Within HSE06, the InSbTe4(010) surface in #12 (thickness t = 4.3 Å) (remark: doubtful: this k-mesh is coarse for a metal) is found to have a conduction band minimum below the vacuum level of 3.88 eV.

A 2D sheet of SnKFI2 in #11 (2 ML) was studied in rVV10, where its conduction band minimum below the vacuum level equals 3.13 eV.